crystal & symmetry & system & theory & remark & result \\
\hline
PbMo3 & #223 & - & SG4 & - & ΔE_f 0.39 eV per atom \\
HgCd2ZnS4 & #111 & - & HLE17 & - & harmonic average of the effective mass of holes over crystal directions 0.492 mₑ \\
HgMgO2 & #166 & - & SG4 & - & frequency of the lowest Γ-point optical mode (negative values denote imaginary frequencies) 126.9 cm-1; ⟨ε_∞⟩ 5.429; n_∞ (orientational average) 2.330; extraordinary minus ordinary refractive index 0.308 \\
Al2Ga2In3P7 & #160 & - & r2SCAN meta-GGA & - & atomic volume 22.6 Å³ per atom \\
Ga3In2As4Sb & #160 & - & r2SCAN meta-GGA & without LO-TO splitting & top zone-centre optical mode 258 cm-1 \\
AgSrSi & #194 & - & DFT (PBEsol) & - & mean density of states in a window of roughly ±0.2 eV centred on E_F 0.860 states/eV per atom; G_Hill 26.06 GPa; VRH-averaged elastic modulus E 67.89 GPa; elastic constant C11 108.7 GPa; elastic constant C12 61.08 GPa; elastic constant C13 33.99 GPa \\
B19 PtV & - & - & PET-OMAD-S (machine-learned potential) & - & bulk elastic modulus 248 GPa \\
LuH2Cl & #166 & - & HSE06+D3(BJ) & - & bulk elastic modulus 48 GPa \\
RbNaMg2P2 & P4mm & - & PET-MAD-S 1.6 (machine-learned potential) & - & G_Hill 18.41 GPa; VRH-averaged elastic modulus E 44.26 GPa; elastic constant C11 80.05 GPa; elastic constant C12 3.01 GPa; elastic constant C13 13.95 GPa; elastic constant C33 25.51 GPa \\
Ga4CuAu & #123 & - & DFT (PBEsol) & - & atomic volume 17.2 Å³ per atom \\
TaCo2Al & P4/mmm & - & PBEsol+DMFT & - & maximum PM-phase persistent d-shell moment 0.152 μ_B; max. d-shell μ_inst 1.397 μ_B; quasiparticle mass enhancement 1.270 \\
Nb6Cr & C2/m & -1% uniaxial strain along [100] & r2SCAN meta-GGA & - & frequency of the lowest Γ-point optical mode (negative values denote imaginary frequencies) 95.03 cm-1 \\
Ba2MgSb2 & Cmc21 & - & PET-MAD-S 1.6 (machine-learned potential) & - & G_Hill 17.18 GPa; VRH-averaged elastic modulus E 43.28 GPa; Poisson's ratio (Voigt–Reuss–Hill average) 0.259; longitudinal wave velocity of the polycrystalline aggregate 3.365 km/s; transverse acoustic velocity v_T in polycrystalline form 1.918 km/s; elastic Debye temperature θ_D 187.8 K \\
CS2 & #64 & under an applied pressure of 3 GPa & rVV10 & - & atomic volume 20.6 Å³ per atom \\
Ga2Cr2YC & #123 & - & DFT-LDA & - & ΔE_f -0.37 eV per atom \\
ZnCdMg2S4 & #121 & - & TASK & - & calculated direct gap E_g,dir 4.069 eV \\